Calculated properties

r2SCAN+D3(BJ)-ATM predicts that TiGeSi2O8 (space group C2, monoclinic) (remark: doubtful: it includes the strain energy of another functional's geometry) has a formation energy of -2.72 eV per atom. PBEsol predicts that the (11-20) surface of InAlO3 (space group R3m) (6.5 Å film) has an ionization energy of 6.60 eV. PBEsol predicts that the (100) surface plane of RuSc3C4 (space group Immm, orthorhombic) (film thickness 4.9 Å) has a density of states within about 0.2 eV of the Fermi level of 0.749 states/eV per atom. PBE predicts that the (11-20) surface plane of NiAs-type AlAs (space group P6_3/mmc, hexagonal) (film thickness 5.6 Å) (remark: doubtful: it includes the strain energy of another functional's geometry) has a surface energy of 0.74 J/m². r²SCAN predicts that a two-dimensional (2D) nanosheet of ordered Sb2Se1.5Te1.5 (remark: doubtful) has an electron affinity of 4.31 eV. PBE gives γ-CsPbI3 (space group Pnma) a calculated band gap of 2.50 eV. PBE gives phosphorus-site germanium in In2PN (space group P-4m2, tetragonal) (site fraction 1/8) (remark: doubtful) a net spin moment of the cell of 0.258 μB and a largest spin moment on one atom of 0.042 μB. r2SCAN+rVV10 predicts that In substituting for Al in ScAlO3 (space group R3c) (1 in 8) (remark: doubtful: it includes the strain energy of another functional's geometry) has a substitution energy of 4.71 eV. Measurements on TiO2 (anatase, I41/amd) find an ionisation energy of 7.3 eV (valence band maximum relative to vacuum). HSE03 predicts that the (010) surface plane of TiO2 (space group Pnma, orthorhombic) (film thickness 3.8 Å) has an ionization energy of 8.74 eV. PBEsol gives a slab model of the (111) surface of CoSi2 (thickness ≈ 12 Å) a density of states within about 0.2 eV of the Fermi level of 0.518 states/eV per atom. PBEsol predicts that niobium-site scandium (site 1 of 3) in NbTaC (space group P3m1, trigonal) (8.33% Sc substitution) has a density of states within about 0.4 eV of the Fermi level of 0.425 states/eV per atom. PBEsol gives S substituting for Se (site 2 of 3) in PtSeTe (space group Cm) (1 in 9) a lattice constant a of 12.07 Å, a lattice constant b of 3.897 Å, a lattice constant c of 8.482 Å, a mean distance from the doped site to its 3 nearest neighbours of 2.444 Å and a change in volume per atom of -0.181 %.